DFT results

formula	symmetry	case	theory	remark	result
Ge5Si2C5	Pm	-	GFN1-xTB (tight binding)	-	density of states within about 0.4 eV of the Fermi level 0.020 states/eV per atom
ScBS3	I-4m2	(100) face, 6.8 Å film	DFT (PBE)	-	ionization potential 6.1 eV
NbSiAs	P4/nmm	neutral As monovacancy (V_As), 24-atom cell, from the pure elements	DFT (PBEsol)	-	formation energy 2.9 eV
InGaO3	R3c	-	DFT (PBEsol)	-	formation energy -1.8 eV per atom
Ge7C	P-43m	substitutional N on the C site (N_C), 1 in 4	DFT (PBE)	doubtful: it includes the strain energy of another functional's geometry	substitution energy -0.5 eV
ordered Cd0.5Zn0.5S	P3m1	(11-20) face, 7.9 Å film	PBE+D3(BJ)	doubtful: it includes the strain energy of another functional's geometry	surface energy 0.5 J/m²
KRbSn2O3	R-3m	-	GW (G0W0 from PBE)	-	calculated band gap 2.0 eV
W3GeSi5	Fmm2	-	PW91	doubtful	density of states within about 0.2 eV of the Fermi level 0.095 states/eV per atom